DFT results

r²SCAN run on Nb₂Pd₃Pt₃ (C222) finished: energy of formation = -0.6 eV per atom
AM05 run on Co₃Si (Pm3̄m) finished: volume = 10 Å³ per atom
r2SCAN+rVV10 run on FrAuS (Cmcm) finished: calculated smallest direct gap = 1.565 eV
WC run on Ta₂WMoN₄ (P3m1) finished: density of states within about 0.2 eV of the Fermi level = 0.318 states/eV per atom
r²SCAN run on In₂AlAs₃ (P6₃mc) (remark: without LO-TO splitting) finished: top optical phonon = 367 cm⁻¹
r²SCAN run on Ir₅In (P6̄2m) finished: volume = 15 Å³ per atom
PBEsol run on Ca3La2 (R-3m) finished: lowest optical phonon at the zone centre (negative if imaginary) = 35.20 cm⁻¹
HSE06+D3(BJ) run on ZrSnPtTe₆ (Cm) finished: density of states within about 0.2 eV of the Fermi level = 0.119 states/eV per atom
PET-MAD-S 1.6+D3(BJ) (machine-learned potential) run on CdHgZn₂Se₄ (Cm), +1% [100] uniaxial strain (remark: without LO-TO splitting) finished: top optical phonon = 213 cm⁻¹
HSE06 run on SrLiAuGeS2Se2 (P1) finished: mean electron mass = 0.41 electron masses
r2SCAN+D3(BJ)-ATM run on TiSi2-type titanium digermanide, -2% biaxial strain parallel to (100) finished: density of states within about 0.2 eV of the Fermi level = 0.305 states/eV per atom, energy relative to the unstrained cell = 13.23 meV/atom, mean in-plane stress, positive in tension = -7.114 GPa
r²SCAN run on Y₂Au₃Si (R3̄m) finished: density = 11.10 g/cm³, mean distance to the nearest neighbour = 2.842 Å, lattice constant a = 5.636 Å, lattice constant c = 13.00 Å, mean distance from the Au site to its 12 nearest neighbours = 3.003 Å